p(2×2)-reconstructed clean Si(100) with buckled dimers, one impact of a neutral 25 eV He atom, incident along the normal, on a line that passes 1.79 Å from Si at the top and 0.84 Å from Si 1.4 Å below the top, slab at 0 K, at the moment of the greatest force on the projectile by PBEsol on r2SCAN geometries (remark: not checked against measurements; one trajectory, not a mean) → potential energy relative to the slab at rest and the projectile at infinity 16.31 eV
3R-indium(II) selenide, antimony on the selenium site (Sb_Se), Wyckoff site 3a, coordination number 3 with In ligands, mean distance 2.65 Å, each chemical potential equal to the energy per atom of the pure element by rev-vdW-DF2 with HSE06 band edges (remark: not checked against measurements) → formation energy (EF = Eg/2) 1.70 eV, most stable charge state with the Fermi level at midgap -1 e
H/Si(001)-(2×1), H-covered everywhere but the reaction site, reaction I* + H* → HI(g) (recombinative desorption) at facing atoms of two dimer rows (Si-I and Ge-H), periodic surface cell, 2.36 nm² by RPBE//r2SCAN+rVV10 (remark: not checked against measurements; a state with two lone dangling bonds may have a lower, spin-polarized form) → ΔE to the non-interacting products (reaction energy) 2.49 eV
amorphous InGaZnO4 generated with a cooling rate of 270 K/ps, O atom (bonded to 1 In and 2 Ga; 3.63 Å from the defect) at an O vacancy (charge +2; the missing O was bonded to 1 In, 1 Ga and 1 Zn; nearest metals Zn at 1.7 Å, In at 2.1 Å, Ga at 2.9 Å, Zn at 3.2 Å and Zn at 3.5 Å) by HSE06 on r2SCAN geometries (remark: such values missed their lab check; a learned potential made the glass; includes a lasting rearrangement of the glass) → ¹⁷O C_Q 4.78 MHz
gaseous InMe(NEtMe), name: (ethylmethylamido)(methyl)indium by PBE0-D3(BJ)//ωB97X-D3(BJ) (remark: not checked against measurements) → VIE 7.05 eV, adiabatic ionization energy (AIE) 5.88 eV, EA_v 1.00 eV, EA_adiab 1.51 eV, vertical detachment energy (VDE) of the anion 1.77 eV
elementary step C2H5* + * → CH3CH* + H* on Ir(111) by rev-vdW-DF2 → d(C–H) at the transition state for the bond being cleaved 1.48 Å, modulus of the imaginary harmonic frequency of the transition structure on a rigid slab 644 1/cm, net Bader charge of the adsorbate at the transition state -0.06 e, ZPE correction to Ea,fwd -0.13 eV
Sc-doped layered hexagonal AlN (25% of cation sites, layers held flat), epitaxial constraint: wurtzite-phase (0001), biaxial strain +2%, single quasirandom configuration, Al36Sc12N48 by LDA (remark: not checked against measurements) → energy difference from the wurtzite film, E − E_film(wurtzite) 111.7 meV per formula unit
gas-phase dissociative electron attachment e⁻ + GeH3(SiMe3) → GeH2(SiMe3)⁻ + H by PBE0-D3(BJ)//ωB97X-D3(BJ) (remark: not checked against measurements) → reaction threshold energy from thermochemistry at 0 K 1.69 eV
cubic BN (boron nitride) [F-43m, No. 216], carbon on the boron site (C_B), charge +1, defect conc. 1E20 cm-3, w/o free-carrier scattering by PBEsol (partly with r2SCAN force constants) + T-matrix and Boltzmann transport (remark: the same calculation in r2SCAN missed its lab check on dopants that give free carriers; the defect's scattering is probably a little low) → κL (300 K, defect IFC perturbation only) 819 W/m·K
gas-phase dissociative ionization e⁻ + Ir(EtCp)(CO)2 → Ir(EtCp)(CO)⁺ + CO + 2 e⁻ by PBE0-D3(BJ)//ωB97X-D3(BJ) (remark: not checked against measurements) → reaction threshold energy from thermochemistry at 0 K 9.78 eV
vacancy-compensated Y-doped Hf0.5Zr0.5O2 in the antipolar Pbca structure, 6.25% Y on cation sites, 1.56% V_O on O sites, relaxed lattice parameters and positions (zero stress), one Hf15Zr15Y2O63 SQS, no configurational averaging by r²SCAN (remark: not checked against measurements) → computed band gap (counting any defect levels) 4.01 eV
the reaction CH3CH2CH2* → CH3CH2CH* + H* on Ru(10-11) by rev-vdW-DF2 (remark: not checked against measurements) → reaction energy with each species adsorbed separately -0.48 eV